OH-terminated α-cristobalite SiO₂(101) with 4.9 single Si-OH groups per nm², band of the B-O stretch of O bonded to B and Si (mixed with the symmetric B-O stretch of OH bonded to B; one mode per cell) at the reacting site before the step B-O-H* + HfCl4 → B-O-HfCl3* + HCl (earlier: BCl3 binds at O-H and loses Cl as HCl, then H2O replaces the grafted group's Cl with OH, releasing HCl (twice)), 1.6 nm² per periodic cell by rev-vdW-DF2 (remark: not checked against measurements) -> IR intensity per cell from the dynamic dipole normal to the surface 240 km/mol